{"formula": "V₅Ir", "sg": "#65", "case": "(100)-oriented surface, 6.4 Å film", "xc": "r2SCAN+rVV10", "density of states within about 0.2 eV of the Fermi energy [states/eV per atom]": 0.965}
{"formula": "Ge₂Te₃", "sg": "#166", "case": "(112̄0)-oriented surface, 10.1 Å film", "xc": "DFT (PBEsol)", "density of states within about 0.2 eV of the Fermi energy [states/eV per atom]": 0.439}
{"formula": "NpIrSn", "sg": "#189", "xc": "DFT (LDA)", "density of states within about 0.2 eV of the Fermi energy [states/eV per atom]": 2.541, "electron spin polarization in an energy window around E_F [%]": 86.65, "highest spin moment of any atom [μB]": 3.205}
{"formula": "Sr₅Mg₄Zn", "sg": "#123", "case": "(101)-oriented surface, 8.0 Å film", "xc": "DFT (PBEsol)", "remark": "doubtful", "density of states within about 0.2 eV of the Fermi energy [states/eV per atom]": 1.262}
{"formula": "SrPt₂GaGe", "sg": "#129", "case": "(100)-oriented surface, 8.6 Å film", "xc": "hybrid DFT (HSE06)", "density of states within about 0.2 eV of the Fermi energy [states/eV per atom]": 0.441}
{"formula": "Au₂AgZn", "sg": "#123", "case": "(110)-oriented surface, 8.5 Å film", "xc": "SCAN+rVV10", "density of states within about 0.2 eV of the Fermi energy [states/eV per atom]": 0.251}
{"formula": "TiVGe", "sg": "#129", "case": "(001)-oriented surface, 14.0 Å film", "xc": "DFT (r2SCAN)", "density of states within about 0.2 eV of the Fermi energy [states/eV per atom]": 0.727, "electron spin polarization in an energy window around E_F [%]": 33.52, "highest spin moment of any atom [μB]": 0.861}
{"formula": "B27 TiSi", "xc": "MGGAC", "density of states within about 0.2 eV of the Fermi energy [states/eV per atom]": 0.260}
{"formula": "PtNi₂", "sg": "#12", "xc": "DFT (PBEsol)", "density of states within about 0.2 eV of the Fermi energy [states/eV per atom]": 1.562, "electron spin polarization in an energy window around E_F [%]": -62.02, "highest spin moment of any atom [μB]": 0.704}
{"formula": "MgPt₂Al", "sg": "#139", "xc": "HSE03+SOC", "density of states within about 0.2 eV of the Fermi energy [states/eV per atom]": 0.202, "average Fermi velocity [10⁵ m/s]": 11.08}
{"formula": "VCr", "sg": "#227", "case": "(111)-oriented surface, 13.3 Å film", "xc": "MS-B86bl", "density of states within about 0.2 eV of the Fermi energy [states/eV per atom]": 0.888}
{"formula": "RhNi₃", "sg": "#221", "xc": "hybrid DFT (HSE06)", "density of states within about 0.2 eV of the Fermi energy [states/eV per atom]": 0.428, "electron spin polarization in an energy window around E_F [%]": -60.25, "highest spin moment of any atom [μB]": 1.118}
{"formula": "HfTaMn₂", "sg": "#123", "case": "(110)-oriented surface, 4.3 Å film", "xc": "DFT (PBEsol)", "density of states within about 0.2 eV of the Fermi energy [states/eV per atom]": 1.316, "electron spin polarization in an energy window around E_F [%]": -41.63, "highest spin moment of any atom [μB]": 1.649}
{"formula": "InSn₃Se₄", "sg": "#123", "xc": "r2SCAN+SOC", "density of states within about 0.2 eV of the Fermi energy [states/eV per atom]": 0.191}
{"formula": "WRh", "case": "thin (110)-oriented layer, about 8 Å thick ({100} on the underlying cubic axes)", "xc": "WC", "density of states within about 0.2 eV of the Fermi energy [states/eV per atom]": 0.983}
{"formula": "Ti₂Ga", "sg": "#63", "case": "(001)-oriented surface, 4.5 Å film", "xc": "r2SCAN+SOC", "density of states within about 0.2 eV of the Fermi energy [states/eV per atom]": 1.602}